| crystal | symmetry | case | functional | remark | result |
|---|---|---|---|---|---|
| Ge in place of one Co atom in the top plane of the Co/Si-terminated CoSi2(110) surface | - | - | RPBE on rescaled rev-vdW-DF2 geometries | the same calculation in rev-vdW-DF2 missed its lab check on pure metals | substitution energy of Ge for Co relative to solid Ge and ferromagnetic bulk Co 0.58 eV; segregation energy E_seg with respect to the same type of site at a depth of 3.8 Å (negative if this site is favoured) -1.84 eV |
| substitutional tungsten on an titanium site in a-TiSi | - | unweighted average over sites | RPBE on r²SCAN geometries | not checked against measurements; a learned potential made the glass; only 2 sites gave a value; sites were chosen for an easy hop of the host's atom | binding energy to a neighboring Ti vacancy (positive = attractive) -0.12 eV; activation energy of the vacancy hop relative to that of Ti itself (difference in barriers minus vacancy binding) 0.51 eV |
| rearranged form of amorphous SiO2 with OH, after adsorbing 5.5 HF per nm² | - | reaction HF(g) → HF(surface, split or whole), 1.45 nm² cell | HSE06//r²SCAN+rVV10 | not checked against measurements; a rebuilt layer, which a real surface needn't reach; one patch of a glass that a learned potential made | interval-averaged reaction energy (coverage from 4.1/nm² to the current coverage) -0.50 eV |
| reactant complex of the gas-phase protolysis Cu(dmap)2 + (CH3)2NNH2 → Cu(CH3N(CH3)NH)(dmap) + Hdmap | - | doublet; Hdmap: 1-dimethylamino-2-propanol, dmap: 1-dimethylamino-2-propoxide | ωB97X-D3(BJ) | - | H-O bond distance (bond that forms during the reaction) 2.05 angstrom; Mayer bond order for the hydrogen–oxygen bond established in the course of the reaction 0.07 |
| zinc-blende ZnS | - | P replacing S, charge +3, C1 symmetry, local vibrational mode: the highest of 4 found about its light atoms, mainly a stretch of S-P | r2SCAN | the defect has a further local mode, which wasn't calculated; the cell may be too small | harmonic wavenumber ν̃ 438 cm-1; vibrational wavenumber in the harmonic approximation using a cell with 64 sites and a single k point 437 cm-1; harmonic LVM frequency with S-34 replacing one S-32 atom located 2.17 Å from the defect's P atom 434 cm-1 |
| Ru at the Σ5 (001) twist grain boundary in fcc Ir | - | one solute atom per 0.74 nm² | PBEsol | only its sign in r2SCAN was checked against measurements | Δ(2γ_int) per solute atom in the Rice-Wang model, solute at its most stable site on either fracture surface (negative = embrittling) -0.02 eV |
| HfO2 | Pca21 | Co on Hf's site | HSE06 | this method missed its lab check on levels | ZPL (e⁻ capture at q = -1) 4.06 eV; Franck–Condon shift for electron capture at charge -1 1.23 eV; mean phonon energy of the q → q − 1 electron-capture transition with q = -1 71 meV; Huang–Rhys factor S (lower bound, electron capture, q = -1) 17.4; classical electron capture barrier ΔE_b (initial charge -1) 1.62 eV; luminescence peak if a centre of charge -1 captures an electron radiatively 2.83 eV |
| fluorinated α-Al₂O₃ (0001) surface with an F coverage of 10.2 nm⁻² | - | top Al atom (originally bonded to 3 F and 3 O) carrying 3 NH2 (the surface has 3 F fewer), rebuilt surface, 1.37 nm² simulation cell | r²SCAN+rVV10 | the surface has many rebuilt forms, and lower ones may exist | Bader partial charge on the aluminum atom 2.56 e; total net charge on the ligands (Bader) -2.42 e; outward atomic displacement of Al 0.15 angstrom; d_min(Al–surface) 1.94 angstrom; number of remaining Al–surface bonds 3 |
| Mg_6/β-Si₃N₄(101̄0), NH₂ density 4.5 nm⁻², NH density 4.5 nm⁻² | - | lowest-energy geometry found, no chemical reaction with the support | r²SCAN+rVV10 | this method missed its lab check | energy gain per atom on clustering of isolated adatoms (positive if clustering is favorable) 0.55 eV; energy required to detach a single atom from the cluster onto the bare surface as an isolated adatom 0.63 eV; excess energy per atom relative to the bulk metal 0.91 eV; average binding energy per atom of the supported cluster, free-atom reference (positive = bound) 0.91 eV; fragmentation energy into adsorbed clusters of 4 and 2 atoms 0.93 eV; fragmentation energy into adsorbed clusters of 3 and 3 atoms 1.04 eV |
| Sn silicate Sn-O scission by OH⁻ (SnF₃-OSi(OH)₃ cluster, aqueous phase) | - | microsolvated by 3 additional H2O, c(etchant) = 1 mol/L, bond hydrolysis | ωB97M-V/C-PCM//B3LYP-D4 | this method missed its lab check; the metal has fewer neighbors than in many solids, so may react far more easily than its film; the metal may hold too few waters; ωB97M-V's barriers on metals are below measured ones; forms with a further bridge, which can be much lower, were left out | ΔG‡ at 25 °C (maximum rise in G from the reactants or any prior minimum) 51.5 kJ mol⁻¹; decadic logarithm of the Eyring–Polanyi rate per bond in s⁻¹ at 25 °C with etchant at 1 mol dm⁻³ 3.8 |
| AlF₃ | - | F primary knock-on atom (PKA), α-AlF₃, CN = 2 (Al), 176 atoms, 0 K, knock-on ~3° from [101̄0], 49° from the closest bond, miss distance 0.3 Å to the F atom 5.0 Å in front | r²SCAN molecular dynamics | - | maximum PKA displacement at a recoil energy of 11.9 eV 1.61 angstrom; maximum PKA displacement at a recoil energy of 14.3 eV 1.79 angstrom; maximum PKA displacement at a recoil energy of 17.2 eV 2.05 angstrom; maximum PKA displacement at a recoil energy of 20.6 eV 2.42 angstrom; maximum PKA displacement at a recoil energy of 24.8 eV 2.89 angstrom; maximum PKA displacement at a recoil energy of 27.1 eV 3.09 angstrom |
| rutile MgF₂ | P4₂/mnm | Pb replacing Mg | DD-RSH-CAM | a charge may not be stable | emission FWHM at 300 K for electron capture in charge state +1 0.97 eV |